Calculated properties

According to r2SCAN, Y2Ir3Cu (R-3m, no. 166) has a total magnetic moment per atom of 0.00 Bohr magnetons per atom.
According to r²SCAN+D4, SbP (Cmc21) has a total magnetic moment per atom of 0.00 Bohr magnetons per atom.
At the r2SCAN level, Cs2Sr2SbAsO6 (P3, no. 143) shows a total magnetic moment per atom of 0.00 Bohr magnetons per atom.
According to r2SCAN, CoIrSb5As (C2/m) has a total magnetic moment per atom of 0.00 Bohr magnetons per atom.
At the PBEsol level, K5Li2Sr2Te3 (P-3m1, no. 164) shows a total magnetic moment per atom of 0.00 Bohr magnetons per atom.
At the HSE06 level, NaLuMg6S8 (R3m, no. 160) shows a total magnetic moment per atom of 0.00 Bohr magnetons per atom.
At the r2SCAN level, Fe3CoSi4 (R3) shows a total magnetic moment per atom of 0.40 Bohr magnetons per atom.
At the r²SCAN+rVV10 level, Ag2HgZn2 (I4/mmm, no. 139) shows a total magnetic moment per atom of 0.00 Bohr magnetons per atom.
According to r²SCAN+rVV10, Na3SnBi2 (Fmmm, no. 69) has a total magnetic moment per atom of 0.00 Bohr magnetons per atom.
At the r²SCAN+U level, Magnéli phase Ti6O11 shows a total magnetic moment per atom of 0.00 Bohr magnetons per atom.
According to r2SCAN, MgZr2Te3 (R-3m, no. 166) has a total magnetic moment per atom of 0.00 Bohr magnetons per atom.
According to r2SCAN, Pb6Bi4SnTe11Se2 (P-1) has a total magnetic moment per atom of 0.00 Bohr magnetons per atom.